Simulation summary

Tl₂Au₄Si in C2/m by r2SCAN, with independent particles → k (film, λ = 193 nm) 1.61, n_film(193 nm) 1.09
Zn₂GeTe₄ in I4̄2m by HSE06 → average volume per atom 31 Å^3/atom
zinc telluride by a symmetry test for polarity (on r2SCAN+rVV10's structure) → ideal polarisation reversal field 0 MV/cm
AlGaAsP in R3m by HSE06 → average volume per atom 22 Å^3/atom